Li4SeO5 (C2/c) was studied in HSE06, where its high-frequency dielectric constant equals 2.77, its real part of the refractive index equals 1.66, its birefringence equals 0.067, its reflectance R (hν < E_g) equals 0.062 and its electronic polarizability α_e equals 8.50 Å³ per formula unit.
BaGeSr (#62) was studied in HSE06 with spin–orbit coupling, where its intrinsic electrical conductivity in the c direction divided by the relaxation time at 300 K equals 0.00040 ×10¹⁸ per Ω m s, its intrinsic electrical conductivity in the c direction divided by the relaxation time at 600 K equals 0.037 ×10¹⁸ per Ω m s and its intrinsic electrical conductivity in the c direction divided by the relaxation time at 900 K equals 0.23 ×10¹⁸ per Ω m s.